{"compound": "reaction Hf(cyclo[CCHCHCHCH])(Cp)* → Hf(cyclo[CCHCHCHCH])* + (Cp)* on Hf/N-terminated HfN(100)", "method": "rev-vdW-DF2", "remark": "DFT didn't follow the whole path", "stretched Hf-C bond length in the TS geometry (bond breaking) [Å]": 3.90, "imaginary frequency of the transition state (magnitude, rigid slab) [1/cm]": 84, "Bader charge on the adsorbate in the transition state (net) [e]": -0.94, "zero-point energy contribution to the forward activation barrier [eV]": -0.01}